DFT results

According to r2SCAN, monoclinic Ti2Sc2N3 in C2/m, monoclinic has an incompressibility of 190 GPa.
At the r²SCAN+U level, rhombohedral Mn2Ba3O8 in R-3m, rhombohedral shows an incompressibility of 79 GPa.
At the r2SCAN level, orthorhombic AlMoB4 in Immm, orthorhombic shows an incompressibility of 255 GPa.
At the r2SCAN level, hexagonal Hf6BP2 in P-62m, hexagonal shows an incompressibility of 161 GPa.
According to r²SCAN+U, triclinic TiMnLaSrO6 in P1, triclinic has an incompressibility of 163 GPa.
According to r²SCAN+rVV10, hexagonal Fe3Ba3Se7 in P63mc, hexagonal has an incompressibility of 30 GPa.
According to r²SCAN+U, rhombohedral Ag2MnB2O6 in R-3, rhombohedral has an incompressibility of 129 GPa.
According to r²SCAN+rVV10, monoclinic La4AsTe2Se in P2/m, monoclinic has an incompressibility of 66 GPa.
At the r²SCAN+rVV10 level, tetragonal CdMg3Te4 in P-4m2, tetragonal shows an incompressibility of 40 GPa.
According to r2SCAN, orthorhombic Ga4Mg2Ba in Immm, orthorhombic has an incompressibility of 46 GPa.
According to r2SCAN, tetragonal In4La5Sr in P4/mmm, tetragonal has an incompressibility of 35 GPa.
According to r2SCAN, Ba2Pt6SiB in R-3m has an incompressibility of 126 GPa.